First-principles data

Calculations on the SrO-terminated, hydroxylated and reconstructed tetragonal SrTiO<sub>3</sub>(001) surface with two-Sr-bridging OH and lattice OH, after exchanging 5.0 OH per nm² for Cl (1.21 nm^2 surface supercell) with r²SCAN+rVV10 (remark: a rebuilt layer, which a real surface needn't reach) yield a number of broken back bonds in the cell of 5.
With HSE06, we obtain for a Si vacancy with added 2 H near the interface of SiO2 on the polar faces of 4H-SiC (0.7 Å into the 4H-SiC from interface 1, the Si face, (0001), of 4H-SiC against SiO2) (remark: one site in one model; the defect moves or rebonds away from this site; includes a wider rearrangement of the stack; a broken-symmetry spin state; not checked against measurements) a binding energy (positive if bound) relative to 2 free H atoms (charge 0 before and after) of 7.16 eV.
With transition-state theory on r²SCAN+rVV10, we obtain for the ligand transfer F* + GaCl3 → Cl* + GaFCl2, which hands Cl to a top Hf atom (originally bonded to 5 F and 1 O) on amorphous HfO<sub>2</sub> with 6.7 F/nm² (1.19 nm^2 surface supercell) (remark: this method missed its lab check on barriers; a higher saddle may lie on the way; a lower path may exist; one patch of a glass that a learned potential made; the barrier may be largely the molecule's release from another site; the products lie above the transition state; the surface is metastable, as it has a lower form) a log10 of the rate constant of crossing the barrier in s⁻¹ (from the adsorbed state, 150 °C) of 4.1, a log10 of the rate constant of crossing the barrier in s⁻¹ (from the adsorbed state, 250 °C) of 5.6 and a log10 of the rate constant of crossing the barrier in s⁻¹ (from the adsorbed state, 350 °C) of 6.6.
With PBEsol ΔSCF on r²SCAN+rVV10 geometries, we obtain for an O atom (in C12H21O5Ti; bonded to 2 O) of the adsorbed product of the step O-Ti(C5Me5)(OMe)2* + O3 → O-Ti(OMe)2(C5Me5O3)* (earlier: Ti(C5Me5)(OMe)3 binds at O-H and loses OMe as MeOH) on OH-terminated α-cristobalite SiO<sub>2</sub>(101) bearing 4.9 single Si–OH groups per square nanometer (adsorbate coverage of 0.61 per nm²) (remark: not checked against measurements; the product may have lower forms; less sure, as electrons probably drifted into a level that the hole pulls down) a core-level O 1s binding-energy shift (relative to O bonded to 2 O in gaseous O3) of -7.08 eV.
Calculations on a lone Re ad-atom on Cu(100) with r²SCAN+rVV10 (remark: functionals disagree on its spin) yield a distance to the nearest Cu atom (at the easiest hop's saddle) of 2.40 Å, a height above the clean surface's outermost atom (at the easiest hop's saddle) of 1.91 Å, a Bader charge (at the easiest hop's saddle) of 0.13 e and a magnitude of its Hirshfeld spin moment (at the easiest hop's saddle) of 4.18 μB.
With PBEsol on HSE06 geometries, we obtain for a C–Mg defect pair (CO–MgAl) in α-Al<sub>2</sub>O<sub>3</sub> (charge -1, spin 1, about C1 symmetry, nucleus: Al with 5 O at 1.85 to 2.00 Å and 1 C at 1.93 Å, 1.93 Å from the atom with the most spin) (remark: the isotropic part lacks core polarization) an isotropic ²⁷Al hyperfine coupling a of 24.1 MHz and an axial ²⁷Al hyperfine coupling b (A∥ = a + 2b) of 4.84 MHz.
Calculations on cubic SrTiO3 (Pm-3m) with H on 2.08% of the O sites (1.0×10²¹ cm⁻³) (periodic array of neutral dopants, at the undoped r2SCAN lattice, no spin-orbit coupling) with LAK on r²SCAN geometries (remark: not checked against measurements) yield a Fermi level above the conduction band edge (undoped host with as many electrons in jellium) of 0.149 eV.
With r²SCAN with HSE06 band edges, we obtain for Sn on Ga's site in Ga7AlAs8 (F-43m) (an ordered alloy, on the 4a site with 4 As neighbours at a mean 2.46 Å) (remark: this method missed its lab check) a highest stable charge of 1 e and a lowest stable charge of 0.00 e.
Calculations on the reaction Al(Me-amd)(CH3)* → Al(CH3)* + Me-amd* on Al/Cu-terminated θ-CuAl2(101) (Me-amd: N,N'-dimethylacetamidinate) with optB88-vdW//rev-vdW-DF2 (remark: this method puts whole depositions too far uphill) yield a reaction energy (each species adsorbed separately) of 0.36 eV.
With r²SCAN + one-dimensional multiphonon theory with HSE06 coupling, we obtain for Tc on Si's site in diamond cubic Si (Fd-3m) (net spin 1 μB at charge 0 and 0 μB at charge -1) (remark: other routes probably dominate; depends on where the coupling is taken; such values missed their lab check badly, and real capture can be far faster) a direct multiphonon capture cross-section at 300 K (electron capture at charge 0) of 3.9e-23 cm².
Calculations on a near-interfacial V_Si center in a SiO<sub>2</sub>-on-Si(111) stack (site with 4 bonded Si neighbours, 8.0 Å into Si from interface 1) with HSE06 (remark: one site in one model; one charge is only metastable; this method missed its lab check) yield a vertical level above valence band of Si (charge +1 to 0) of 0.31 eV, a relaxation energy after the vertical transition (charge +1 to 0) of 0.32 eV and a mass-weighted displacement ΔQ between the charge states (+1/0) of 5.6 amu^½ Å.
With rev-vdW-DF2, we obtain for H atom transfer from adsorbed CH<sub>3</sub>NHCH<sub>2</sub>CH<sub>2</sub>N(CH<sub>3</sub>)CH<sub>3</sub> to the Al-terminated Ni<sub>2</sub>Al<sub>3</sub>(10-11) surface, leaving CH<sub>3</sub>N(CH<sub>3</sub>)CH<sub>2</sub>CH<sub>2</sub>NCH<sub>3</sub>* (remark: this method missed its lab check) an activation barrier from the adsorbed reactant of 0.68 eV and an energy of the transition state relative to the gas-phase reactant of -1.21 eV.
With r2SCAN, we obtain for Ga<sub>2</sub>O<sub>3</sub> (R-3c, no. 167) (corundum phase, relaxed shear deformation on the (0001) plane in the [1-100] direction) a shortest Ga-O distance (among the unstrained crystal's neighbours, at the highest stress) of 1.88 Å and a longest Ga-O distance (among the unstrained crystal's neighbours, at the highest stress) of 2.56 Å.
Calculations on the surface reaction Ru(cyclo[CH<sub>2</sub>CHCHCHCHCH])(C<sub>6</sub>H<sub>6</sub>)_ads → Ru(C<sub>6</sub>H<sub>6</sub>)_ads + cyclo[CH<sub>2</sub>CHCHCHCHCH]_ads on Ru(10-15) with harmonic transition-state theory on r²SCAN+rVV10//rev-vdW-DF2 (remark: the same calculation in rev-vdW-DF2 missed its lab check on barriers; an adsorbate's ring lies on the surface, and has nearly left its metal) yield a log10 of the forward rate constant in s⁻¹ (200 °C) of 7.1, a log10 of the forward rate constant in s⁻¹ (300 °C) of 8.2 and a log10 of the forward rate constant in s⁻¹ (400 °C) of 8.9.
Calculations on a Ga atom (bonded to 5 O; 3.56 Å from the defect) at interstitial H (charge +1; as a hydroxyl; nearest metals Ga at 2.3 Å, Ga at 2.4 Å, Zn at 2.5 Å, Zn at 2.9 Å and Ga at 3.1 Å) in a-In–Ga–Zn–O with cation ratio In:Ga:Zn = 1:3:2 with LAK on r²SCAN geometries (remark: such values missed their lab check; a learned potential made the glass; includes a lasting rearrangement of the glass) yield a quadrupole coupling C_Q of ⁷¹Ga of 10.3 MHz.
Calculations on Na_Zn at an (a+c)-type threading mixed dislocation in ZnO (P6<sub>3</sub>mc, no. 186) (slip vector 1/3⟨11-23⟩, slip plane (1-100), line sense [0001], minimum-energy core found, single defect in a cell 10.4 Å long along the line) with r2SCAN (remark: this method missed its lab check in Si; may not be converged with the cell's size) yield a binding energy to the dislocation (positive if they attract, charge -1) of 0.70 eV.
With DD-PBE0 on HSE06 geometries, we obtain for W on Ti's site in rutile TiO2 (P42/mnm) (charge 0, spin 1, about Cs symmetry, nucleus: Ti with 6 O at 1.99 to 2.06 Å, with the most spin) (remark: hardly checked against measurements for such a metal; much of the isotropic part may be the PAW potential's error; the orbital term is left out, and may be large) an isotropic ⁴⁷Ti hyperfine coupling a of 12.1 MHz.
Calculations on Zn<sub>i</sub> diffusion in alpha-quartz GeO<sub>2</sub> (P3<sub>1</sub>21, no. 152) (path: the lowest for long-range travel along one line, charge +2) with r2SCAN (remark: not checked against measurements) yield a migration barrier of 0.19 eV.
Calculations on AlAs (F-43m, no. 216) ([100] tensile test at a constant confining pressure of 4 GPa, other stresses relaxed, stress and strain measured from the hydrostatically compressed state) with r2SCAN (remark: past the first instability in r2SCAN) yield a shortest Al-As distance (among the unstrained crystal's neighbours, at the highest stress) of 2.61 Å and a longest Al-As distance (among the unstrained crystal's neighbours, at the highest stress) of 2.61 Å.
With B3LYP-D4/C-PCM, we obtain for the first transition state in the aqueous cleavage of the Si-Si bond of Si(OH)-Si at a corner of a ten-atom cage cut from silicon and capped with H, as on a (111) face (a cluster model of silicon) by NH2O⁻ (3 further explicit waters, etchant at 1 mol/L, associative path; at this point: Si-O forms and H transfer) a Si-Si distance (bond to the leaving group) of 2.485 Å, a magnitude of the imaginary frequency of 966 cm-1, a Si-O distance (forming bond) of 2.019 Å and an angle between the forming bond and the bond to the leaving group of 176 degrees.
Calculations on O on N's site next to Zr on Al's site in wurtzite AlN (P63mc) (charge 0, spin 1, about Cs symmetry, nucleus: Al with 3 N at 1.88 to 1.93 Å and 1 O at 1.97 Å, 2.76 Å from the atom with the most spin) with r²SCAN on HSE06 geometries (remark: the ground state is unsure; the isotropic part lacks core polarization) yield an isotropic ²⁷Al hyperfine coupling a of 31.8 MHz and an axial ²⁷Al hyperfine coupling b (A∥ = a + 2b) of 4.86 MHz.
With rev-vdW-DF2, we obtain for free-standing 2H-MoSe<sub>2</sub> monolayer with Ru at the Se site a most stable charge with Fermi level in mid gap of 0.00 e.
Calculations on antipolar o-Hf<sub>0.5</sub>Zr<sub>0.5</sub>O<sub>2</sub> (Pbca) with 3.12% Ba cation substitution compensated by 1.56% vacancies on the O sublattice (polar-phase (111) in-plane lattice, ε<sub>∥</sub> = +3%, this phase in its lowest-energy epitaxial orientation, single quasirandom Zr<sub>16</sub>Hf<sub>15</sub>BaO<sub>63</sub> supercell) with r²SCAN+rVV10 (remark: not checked against measurements) yield a calculated band gap (counting any defect levels) of 4.2 eV.
Calculations on an O atom (bonded to 1 In and 2 Ga; 3.02 Å from the defect) at interstitial H (charge -1; as H on metal; nearest metals Ga at 1.6 Å, Ga at 2.3 Å, Ga at 2.4 Å, Ga at 2.8 Å and Ga at 3.0 Å) in amorphous indium gallium oxide with an atomic In:Ga ratio of 1:5 with HSE06 on r²SCAN geometries (remark: such values missed their lab check; a learned potential made the glass; usually not the lowest form at this charge) yield a quadrupole coupling C_Q of ¹⁷O of 4.73 MHz.